First-principles data

An O atom (bonded to 2 In and 1 Ga; 3.65 Å from the defect) at interstitial H (charge +1; as a hydroxyl; nearest metals Ga at 2.5 Å, In at 2.6 Å, In at 2.8 Å, Zn at 2.8 Å and Ga at 2.8 Å) in a-InGaZnO4 was studied in DFT-r2SCAN (remark: not checked against measurements; a learned potential made the glass; without the cell's charged background, about 0.2 eV higher per unit of positive charge; with the core hole its sign may differ), where its initial-state O 1s binding-energy shift (relative to its element's mean in the defect-free film) equals 0.10 eV and its initial-state O 1s binding-energy shift (relative to the same atom without the defect) equals 0.17 eV. The reaction O-H* + Ta(NMe2)5 → O-Ta(NMe2)4* + HNMe2 (Ta(NMe2)5 = pentakis(dimethylamido)tantalum) at a full inhibitor layer of acetic acid (bound by AcOH + OH* → C2H3O2* + H2O; 0.7 per nm²) on methylated amorphous SiO2 as a model for SiOCH, with 2.8 Si–CH3 nm⁻² and 1.4 OH nm⁻² (surface cell area 1.45 nm²) was studied in ωB97M-V//r2SCAN+rVV10 (remark: not checked against measurements; one patch of a glass that a learned potential made; the slab may have a lower form), where its transition-state energy (relative to the separated reactants) equals 0.27 eV, its activation barrier (from the adsorbed state) equals 1.01 eV, its shift of the transition-state energy by the inhibitor (inhibited less uninhibited surface, each at its best site) equals 1.12 eV, its reaction energy (from the separated reactants to the adsorbed products) equals -1.28 eV and its reaction energy (from the separated reactants to the separated products) equals -0.92 eV.